amorphous In-Ga-Zn oxide (In:Ga:Zn = 3:1:2), O atom (bonded to 3 In and 1 Zn; 2.97 Å from the defect) at an O vacancy holding one H (charge +1; as H on metal; the missing O was bonded to 3 In and 1 Zn; nearest metals Zn at 1.8 Å, In at 2.1 Å, In at 2.5 Å, In at 2.6 Å and Zn at 3.6 Å); DFT-r2SCAN (remark: not checked against measurements; a learned potential made the glass; without the cell's charged background, about 0.2 eV higher per unit of positive charge; with the core hole its sign may differ); initial-state O 1s core-level binding energy shift relative to the O average in the defect-free film: 0.00 eV; defect-induced initial-state shift in the O 1s binding energy of the same atom: -0.01 eV
CoSi₂(111) without adsorbates, its outer trilayer consisting of one Co plane between two Si planes, C atom (bonded to 3 H and C; one of 2 alike) of intact adsorbed iPrOH, adsorbate coverage of 0.91 per nm²; RPBE ΔSCF on r2SCAN+rVV10 geometries (remark: not checked against measurements; the hole is probably overscreened in this small cell); core-level C 1s binding-energy shift (relative to C bonded to 3 H and C in gaseous iPrOH, after adding the adsorbate-free surface's work function): 0.11 eV
otherwise H-terminated Si(001)-(2×1), reaction BH2* + H* → BH* + H2(g) (elimination from an adsorbed fragment; the group's H leaves with the other site's H) at the two atoms of one dimer (Si-BH2 and Si-H), A = 2.36 nm² per surface cell; HSE06-D3(BJ)//r2SCAN+rVV10 (remark: not checked against measurements; the path's product lies well above the lowest); reverse activation energy from the adsorbed products: 0.56 eV
AlAs [F-43m], intrinsic stacking fault on (111), under 2% compressive biaxial strain in the plane; PBEsol on r2SCAN geometries (remark: not checked against measurements); fault energy per unit area: 9.1 mJ/m²
reaction Ta(CH3)* + H* → Ta* + CH4* on N-terminated ε-TaN(10-11); rev-vdW-DF2 (remark: the saddle is only one stage's, and another may be higher; DFT didn't follow the whole path); tantalum-carbon distance in the activated complex (bond being broken): 3.70 angstrom; C-H bond length in the transition state (forming bond): 1.10 angstrom; magnitude of the imaginary frequency at the transition state in the rigid-slab approximation: 47 cm⁻¹; transition-state net Bader charge of the adsorbate: 0.81 e; ZPE(TS) − ZPE(reactant state): 0.12 eV
amorphous In-Ga-Zn oxide (In:Ga:Zn = 4:2:3), O atom (bonded to 3 In and 1 Zn; 3.11 Å from the defect) at an O vacancy holding one H (charge -1; as H on metal; the missing O was bonded to 3 In and 1 Zn; nearest metals In at 1.9 Å, In at 2.2 Å, In at 2.2 Å, In at 2.4 Å and Zn at 2.9 Å); HSE06 on r2SCAN geometries (remark: such values missed their lab check; a learned potential made the glass; it may ionize in a larger cell; metals trap two of the electrons, and in HSE06 such forms are almost never as stable as charge +1); C_Q(¹⁷O): 2.34 MHz
bare α-Al2O3(0001), C atom (bonded to H and 2 C) of intact adsorbed acetylacetone (enol), coverage 0.73 per nm²; r2SCAN ΔSCF on r2SCAN+rVV10 geometries (remark: at best metastable, as a reacted form is lower; less sure, as electrons probably drifted into a level that the hole pulls down); C 1s core ionization energy (relative to the vacuum level of the surface with no adsorbate, calibrated using one experimental peak): 290.62 eV
NbPd₂ [Immm]; DFT-r2SCAN (remark: not checked against measurements); Nb-s fraction of the projected DOS at the Fermi energy: 5 %; Nb p-state weight in the summed PDOS at EF: 2 %; Nb d contribution to the projected density of states at the Fermi level: 53 %; Pd-s fraction of the projected DOS at the Fermi energy: 4 %; Pd p-state weight in the summed PDOS at EF: 5 %; Pd d contribution to the projected density of states at the Fermi level: 30 %
Ru(0001), with a full layer of H in fcc hollows, recoil ejection of H from the surface, T = 0 K, cell area A = 1.01 nm², E_recoil = 2.982 eV, outward and ⊥ surface, outermost H bound to 3 substrate Ru atoms, single trajectory; r2SCAN molecular dynamics; restoring force F acting on the recoiling H atom at 2.33 fs: 1.92 eV/Å; restoring force F acting on the recoiling H atom at 5.17 fs: 2.11 eV/Å; restoring force F acting on the recoiling H atom at 9.47 fs: 0.83 eV/Å; restoring force F acting on the recoiling H atom at 14.95 fs: 0.34 eV/Å
organosilicate glass (SiCOH) with two methyl groups to three Si (modelled as Si27C18O45H54), reaction Si-O + NH3 → Si-NH2 + H-O of one molecule with one Si-O bond, at one 1.61 Å bond picked as typical, with the attacked Si bonded to 4 O, and the leaving O to 2 Si at an angle of 145° to the bond; r2SCAN+rVV10 (remark: this method missed its lab check on reaction energies; the glass is a bond-switching model); energy of reaction from the separated gas molecule and glass, negative when energetically favored: 0.63 eV
amorphous oxide with a metal composition of In:Ga:Zn = 2:1:1, In atom (bonded to 7 O; 3.66 Å from the defect) at an O vacancy holding one H (charge +1; as H on metal; the missing O was bonded to 3 In and 1 Zn; nearest metals In at 1.9 Å, In at 2.2 Å, In at 2.3 Å, Ga at 3.5 Å and Zn at 3.5 Å); HSE06 on r2SCAN geometries (remark: such values missed their lab check, which had only other elements; a learned potential made the glass; includes a lasting rearrangement of the glass); quadrupole coupling constant C_Q of ¹¹⁵In: -107 MHz
non-crystalline Ga₂O₃, Ga atom (with a share of the trapped electrons; neighbours O at 1.99, 2.02, 2.13 and 2.26 Å; nearest metal Ga at 2.45 Å; 1.45 Å from the defect) at an O vacancy (charge 0; the missing O was bonded to 3 Ga; nearest metals Ga at 1.4 Å, Ga at 1.5 Å, Ga at 2.3 Å, Ga at 3.2 Å and Ga at 3.6 Å); DFT-r2SCAN (remark: not checked against measurements; a learned potential made the glass; with the core hole its sign may differ); initial-state Ga 1s core-level binding energy shift relative to the Ga average in the defect-free film: -0.14 eV; defect-induced initial-state shift in the Ga 1s binding energy of the same atom: -0.14 eV
HfZrO4 [P-1], Cu on Hf's site, an ordered alloy; DFT-HSE06; shortest Cu–O bond length, q = -2: 1.90 angstrom; Cu dopant offset from the lattice site at q = -2: 0.68 angstrom; shortest Cu–O bond length, q = -3: 1.93 angstrom; Cu dopant offset from the lattice site at q = -3: 0.89 angstrom
a-SiO₂ with a surface OH coverage of 4.1 per nm², reaction O-H* + Ru(EtCp)2 → O-Ru(EtCp)* + EtCpH (Ru(EtCp)2 = bis(ethylcyclopentadienyl)ruthenium) at a full inhibitor layer of hexamethyldisilazane (bound by SiMe3(NHSiMe3) + H* → SiC3H9* + SiC3H11N; 2.8 per nm²), less one molecule per cell,, cell footprint 1.45 nm², gas pressure set to 10 Pa; transition-state theory on optB88-vdW//r2SCAN+rVV10 (remark: not checked against measurements; one patch of a glass that a learned potential made; the slab has a lower form; with estimated vibrations); kB T² d ln k/dT for the reaction from the adsorbed state at 250 °C: 2.19 eV; decadic logarithm of the rate coefficient in s⁻¹ for reaction out of the adsorbed state at 250 °C: -10.0; log10 of the rate constant of the reverse reaction in s⁻¹ at 250 °C: 5.3; Arrhenius activation energy for desorption of the gaseous product at 250 °C: 1.19 eV; base-10 logarithm of the product desorption rate constant in s⁻¹ at 250 °C: 6.3; log10 of the reaction probability at 250 °C: -19.8
calcium fluoride [Fm-3m], fluorite structure, uniaxial tension along [110], all other stress components relaxed; RPBE (remark: past the first instability in r2SCAN); true stress at 27.5% tensile strain: 7.21 GPa; true stress at 30% tensile strain: 7.07 GPa
W(110) (clean surface), reaction Ru(EtCp)(NC4H4) → C11H12NRu* + H* (by C-H scission; Ru(EtCp)(NC4H4) = (ethylcyclopentadienyl)(pyrrolyl)ruthenium), A = 1.13 nm² per cell; r2SCAN+rVV10; C–H separation at the saddle point for the bond that breaks: 1.45 angstrom; lower limit of the transition-state imaginary frequency: 983 cm⁻¹; zero-point energy of the transition state less that of the separated reactants: -0.27 eV
CoH(PF₃)₄* → Co(PF₃)₄* + H* on Co/Si-terminated CoSi(100); harmonic transition-state theory on optB88-vdW//rev-vdW-DF2 (remark: the same calculation in rev-vdW-DF2 missed its lab check on barriers; no saddle was found on the path); decadic logarithm of the forward rate coefficient in s⁻¹ at 200 °C: 10.4; decadic logarithm of the forward rate coefficient in s⁻¹ at 300 °C: 11.0; decadic logarithm of the forward rate coefficient in s⁻¹ at 400 °C: 11.4; log10 of the reverse rate coefficient in s⁻¹ per surface site at 300 °C, for unit coverages of the reacting species: 10.5; log10 of the reactive sticking probability at 300 °C: 0.0
gas-phase protolysis IrCp(CO)2 + HCOOH → Ir(HCOO)(CO)2 + CpH; PBE0-D3(BJ)//ωB97X-D3(BJ) (remark: the same calculation in ωB97M-V missed its lab check on transition metals' reaction enthalpies); ΔHr(T = 298 K): 71.3 kJ mol⁻¹
Sc3MgRu2 [P4/mmm], r2SCAN structure; r2SCAN + Boltzmann transport with a constant mean free path (remark: not checked against measurements); orbital MR (B ⊥ I, Bλ = 100 T nm, three-axis average): 1.6 %; orbital MR (B ⊥ I, Bλ = 1000 T nm, three-axis average): 31 %; orbital Δρ∥/ρ0 averaged over three axes at Bℓ = 100 T·nm: 0.28 %; orbital Δρ∥/ρ0 averaged over three axes at Bℓ = 1000 T·nm: 5.2 %
gas-phase reaction SiCl3OCH(CH2N(CH3)2)(CH3) → SiCl3OC(CH2)(CH3) + HN(CH3)2; RPBE//PBE0-D3(BJ) (remark: not checked against measurements); ΔHr(T = 298 K): 18.6 kJ mol⁻¹
La,Nb-codoped polar orthorhombic HfO₂ (Pca2₁) with 12.5% La and 12.5% Nb on the cation sites, zero stress, one Hf₂₄La₄Nb₄O₆₄ special quasirandom structure (SQS); HSE06 on r2SCAN+rVV10 geometries (remark: not checked against measurements); calculated E_gap (counting any defect levels): 4.51 eV
CH₂C(O)CHNCH + O → CH₂C(O)CHNC + OH reaction with all species adsorbed on Cu(111); rev-vdW-DF2 (remark: this method missed its lab check); Ea relative to separately adsorbed reactants: 0.33 eV
a free-standing (011) film of 8 cation layers cut from monoclinic (P21/c) HfO2, with 1 HCl taken up on each face per 37 Å² cell; LDA on r2SCAN+rVV10 geometries (remark: not checked against measurements; sensitive to the arrangement of H); magnitude of the vacuum-level offset between the two faces: 0.00 eV
wurtzite ZnO [P63mc], Ti on Zn's site, charge +2, no free-carrier scattering, 1e20 defects/cm³, averaged over directions; HSE06 (partly with r2SCAN force constants) + T-matrix and Boltzmann transport (remark: the same calculation in r2SCAN missed its lab check on dopants that give free carriers; the defect's scattering is probably a little low); reduction in lattice thermal conductivity at 300 K: 24 %; 1/κ_defective − 1/κ_pristine at 300 K: 5.7 m K/kW